Calculated properties

NiTiO₃ (nickel titanium oxide) [R3c, rhombohedral] | r2SCAN+U | maximum phonon wavenumber: 774 cm-1 | mean phonon frequency: 375 cm-1 | Debye temp. (from avg. phonon frequency): 720 K | maximum phonon gap: 85 cm-1 | zero-point energy correction: 69.8 meV atom⁻¹ | specific heat at constant volume at 298 K: 0.608 kJ/(kg K)
enargite-type Cu₃PS₄ | r²SCAN | lattice vibrational free energy at 50 K: 42 meV atom⁻¹ | lattice vibrational free energy at 100 K: 39 meV atom⁻¹ | lattice vibrational free energy at 200 K: 24 meV atom⁻¹ | lattice vibrational free energy at 298 K: -1 meV atom⁻¹ | lattice vibrational free energy at 600 K: -118 meV atom⁻¹ | lattice vibrational free energy at 1000 K: -332 meV atom⁻¹